Computed values

TiF$_{4}$* + H* ⟶ TiF$_{3}$* + HF* over the Si-terminated C54-phase TiSi$_{2}$(111) slab precovered with 17.6 H atoms per nm², supercell area of 1.36 nm²
functional: rev-vdW-DF2
remark: the layer has a lower arrangement that the search missed; the barrier may be too high, as the path starts above the reactants' lowest state; the surface itself rearranges; the layer rearranges into a higher form than its reference, and a lower one may exist; the search may have missed a lower arrangement of the layer; may include a further rebuilding of the surface; a lower path, on which other bonds change too, may exist; the barrier may be too low, as DFT didn't follow the whole path
d(Ti–F) at the transition state for the bond being cleaved: 2.90 angstrom
fluorine-hydrogen distance in the activated complex (bond being formed): 1.03 angstrom
ν$_{imag}$ of the transition state (magnitude, slab frozen): 20 1/cm
q$_{ads}$(TS), net Bader charge: 0.12 e
zero-point energy correction to the forward activation energy: -0.03 eV

the reaction TiF4* → TiF3* + F* on Al-terminated Al3Ti(110) precovered with 17.9 Ti per nm², 1.4 nm² cell
functional: rev-vdW-DF2
remark: the surface itself rearranges; the program warned about an electronic state
d(Ti–F) at the transition state for the bond being cleaved: 2.70 angstrom
ν$_{imag}$ of the transition state (magnitude, slab frozen): 63 1/cm
q$_{ads}$(TS), net Bader charge: -2.20 e